First-principles data

| Formula | Space group | Method | Result |
|---|---|---|---|
| NbSe4W | P-6m2 | r2SCAN+rVV10 | mean Bader atomic volume of niobium 13.5 Å³; mean Bader atomic volume of tungsten 14.7 Å³; mean Bader atomic volume of selenium 25.2 Å³ |
| BaNp2O6Sr | Cmmm | r2SCAN+U | mean Bader atomic volume of barium 24.0 Å³; mean Bader atomic volume of strontium 18.8 Å³; mean Bader atomic volume of neptunium 16.2 Å³; mean Bader atomic volume of oxygen 15.3 Å³ |
| S2SrY | P4/mmm | r2SCAN meta-GGA | mean Bader atomic volume of strontium 17.1 Å³; mean Bader atomic volume of yttrium 16.9 Å³; mean Bader atomic volume of sulfur 30.6 Å³ |
| MgIrF6 | R-3 | r2SCAN meta-GGA | mean Bader atomic volume of magnesium 4.5 Å³; mean Bader atomic volume of iridium 12.0 Å³; mean Bader atomic volume of fluorine 13.9 Å³ |
| MgZn2Ga | P4/mmm | r2SCAN meta-GGA | mean Bader atomic volume of magnesium 5.9 Å³; mean Bader atomic volume of zinc 18.8 Å³; mean Bader atomic volume of gallium 21.5 Å³ |
| Cu3Zn7 | C2/m | r2SCAN meta-GGA | mean Bader atomic volume of copper 13.0 Å³; mean Bader atomic volume of zinc 12.9 Å³ |
| Au2MgZr2 | P4/mbm | r2SCAN meta-GGA | mean Bader atomic volume of magnesium 8.2 Å³; mean Bader atomic volume of zirconium 16.1 Å³; mean Bader atomic volume of gold 31.1 Å³ |
| AgCoLa | Pmma | r2SCAN meta-GGA | mean Bader atomic volume of lanthanum 23.3 Å³; mean Bader atomic volume of cobalt 18.8 Å³; mean Bader atomic volume of silver 26.3 Å³ |
| Tl2TcF7 | C2/c | r2SCAN meta-GGA | mean Bader atomic volume of thallium 28.5 Å³; mean Bader atomic volume of technetium 8.9 Å³; mean Bader atomic volume of fluorine 13.8 Å³ |
| Ti6V7 | R-3m | r2SCAN meta-GGA | mean Bader atomic volume of titanium 13.6 Å³; mean Bader atomic volume of vanadium 16.5 Å³ |
| Sr2CuIn3 | Cm | r2SCAN meta-GGA | mean Bader atomic volume of strontium 21.0 Å³; mean Bader atomic volume of copper 24.1 Å³; mean Bader atomic volume of indium 32.9 Å³ |
| CoFe4 | I4/m | r2SCAN meta-GGA | mean Bader atomic volume of iron 11.5 Å³; mean Bader atomic volume of cobalt 11.9 Å³ |